According to DD-r2SCANH with spin-orbit coupling, Bi2Cd3F10O in P1 has a DD-r2SCANH minimum direct gap minus fundamental gap of 0.12 eV.
At the HSE06 level, La2MgO4 in Pbam shows a computed band gap of 3.7 eV.
At the r2SCAN+rVV10 level, CuRhSr2 in R3m shows a mean E_vac for a set of vacancies of 1.74 eV.
According to r2SCAN, Cu5Ni2Sb4Sn4 in Cm has an enthalpy of formation of 0.0 eV atom⁻¹.
At the r2SCAN level, Be4CuPt in F-43m shows a net magnetic moment μ of 0.0 μ_B/atom.
According to r2SCAN, Co2GeTi (110) in Fm-3m has an electron work function of 4.4 eV.
At the r2SCAN level, N5Nb4 in Immm shows a net magnetic moment μ of 0.0 μ_B/atom.
According to HSE06+D3, Cl32IrRe7Se8Te8 in P1 (remark: the magnetic order is undecided) has a net magnetic moment μ of 0.0 μ_B/atom.
According to r2SCAN, Ba3NbO13Sc4Sr2 in P-1 has a G-modulus of 64 GPa and an elastic modulus (E) of 163 GPa.
According to r2SCAN, Pb2Pt3 in Pnma has an enthalpy of formation of -0.1 eV atom⁻¹.
According to r2SCAN, Al7GaLa7O24Pb (110) in P1 (remark: may be polar) has a specific surface energy of 1.5 J/m^2.
According to r2SCAN+rVV10, Li3Al3Sb4 in P-42m has a G-modulus of 30 GPa and an elastic modulus (E) of 73 GPa.
According to RPBE, the (010) surface of Cr7Nb5O24 in Cmm2 has an adsorption energy of atomic hydrogen at the GGA-RPBE level of -0.74 eV.
According to r2SCAN+rVV10, Al2CS in P-3m1 has a bulk modulus K of 60 GPa.
At the r2SCAN level, the (100) surface of BiNiO(AsO4) in P-1 shows a specific surface energy of 0.5 J/m^2.
At the r2SCAN level, ordered CaGe0.75Si0.25B2O6 in P-1 shows an enthalpy of formation of -2.7 eV atom⁻¹.
According to r2SCAN+DMFT at 600 K with a fixed double counting, paramagnetic, HfIr2Mn in Fm-3m (double counting: fixed, kelvin: 600) has a PM-state E_gap (DMFT) of 0.0 eV, a maximum single-axis long-lived local moment of the paramagnetic phase from DMFT of 3.98 μ_B and a highest DMFT-calculated instantaneous local moment along the quantization axis of 4.08 μ_B.
According to HSE06, O2Po in Pbca has a computed band gap of 3.5 eV.
According to BEEF-vdW, CoGa5Nb in P4/mmm has a calculated density of 7.44 g/cm³ and a total density of states (TDOS) at EF of 0.43 per eV per atom.
At the r2SCAN level, Al3MnScZr in R3m shows a G-modulus of 84 GPa and an elastic modulus (E) of 196 GPa.
According to r2SCAN+rVV10, MnPV in Pnma has a maximum local magnetic moment of 2.15 μ_B, a volume magnetization μ0M of 0.00 T, a magnitude of the spin polarisation P at the Fermi energy of 0.00 % and an energy change from FM to the most stable non-FM ordering of -69 meV per magnetic atom.
At the r2SCAN+rVV10 level, Sb3Sc5Zn in P6_3/mcm shows a maximum local magnetic moment of 0.48 μ_B, a volume magnetization μ0M of 0.16 T, a magnitude of the spin polarisation P at the Fermi energy of 10 % and an energy change from FM to the most stable non-FM ordering of 9 meV per magnetic atom.
According to r2SCAN, orthorhombic perovskite CaO3Ti has a calculated density of 4.05 g/cm³ and a cohesive energy Ec of 6.51 eV atom⁻¹. As measured, it has a density of 4.1 g/cm³ (orthorhombic).
At the G0W0 from r2SCAN level, Ruddlesden-Popper Ba2SnO4 in I4/mmm (start: r²SCAN) shows a G0W0-corrected r2SCAN minimum direct band gap of 5.16 eV and an energy difference between the lowest direct and fundamental quasiparticle gaps (G₀W₀, r²SCAN starting point) of 0.38 eV.